Calculated properties

The (100) surface of Ba8Au2P [C2/m] (19.9 Å film) was studied in PBEsol, where its average DOS within approximately ±0.2 eV of the Fermi level equals 1.003 states/eV per atom.
Within PBEsol, V₅RuFe₄ [P4/mmm, #123] is found to have an average DOS within approximately ±0.2 eV of the Fermi level of 1.272 states/eV per atom, a spin polarization near EF of 51.22 %, a G_VRH of 69.64 GPa, an E_Hill of 190.5 GPa, a C11 of 323.2 GPa and a C12 of 204.1 GPa.